compound; case; functional; remark; nuclear quadrupole coupling constant C_Q of ⁶⁷Zn [MHz]
amorphous InGaZnO4 of low density (5.53 g/cm³); "Zn atom (bonded to 3 O; 3.13 Å from the defect) at an O vacancy (charge +2; the missing O was bonded to 1 Ga and 3 Zn; nearest metals Ga at 2.3 Å, Zn at 2.6 Å, Zn at 3.1 Å, Zn at 3.5 Å and Ga at 3.6 Å)"; HSE06 on r2SCAN geometries; "such values missed their lab check; a learned potential made the glass"; 49.8